First-principles data

TaWS₂Se₂ (P3m1), +1.5% (0001) biaxial strain | DFT-LDA (remark: doubtful: the average over energy may be far from the value at the Fermi level itself, and can even change the other way) | density of states within about 0.2 eV of the Fermi energy: 0.445 states/eV per atom
BaGa₂Al₂ (C2/m) | DFT (PBE) (remark: doubtful) | density of states within about 0.2 eV of the Fermi energy: 0.285 states/eV per atom
NbC₂ (P6/mmm) | revPBE | density of states within about 0.2 eV of the Fermi energy: 0.464 states/eV per atom | Fermi velocity averaged over the Fermi surface: 7.800 10⁵ m/s
Fe3Pd (Pm-3m) | DFT-LDA (remark: not the ground state; doubtful) | density of states within about 0.2 eV of the Fermi energy: 1.754 states/eV per atom | Fermi velocity averaged over the Fermi surface: 2.507 10⁵ m/s | spin polarisation near the Fermi level: 36.37 % | maximum spin magnetic moment on a single atom: 1.519 Bohr magnetons